Calculated properties

We ran transition-state theory on r2SCAN+rVV10 on the reaction O-[C3H9Si]* + Ru(EtCp)2 → O-Ru(EtCp)* + [C3H9Si]EtCp (Ru(EtCp)2 = bis(ethylcyclopentadienyl)ruthenium) at a full inhibitor layer of (diethylamino)trimethylsilane (bound by SiMe3(NEt2) + H* → SiC3H9* + C4H11N; 2.8 per nm²) on amorphous SiO2 film surface with an areal OH density of 4.1/nm² (1.45 nm² cell, gas at 10 Pa) (remark: not checked against measurements; a structure isn't fully relaxed; from a constrained structure, not a true saddle; one patch of a glass that a learned potential made; the slab has a lower form; with estimated vibrations) and found that its activation energy for reaction out of the adsorbed state from the Arrhenius equation at 250 °C is 2.87 eV, its log10(ν / s⁻¹) of the reaction out of the adsorbed state at 250 °C is 11.1, its log k (base 10, k in s⁻¹) for the surface reaction from the adsorbed state at 250 °C is -16.6 and its log10 of the reaction probability per surface collision at 250 °C is -30.0.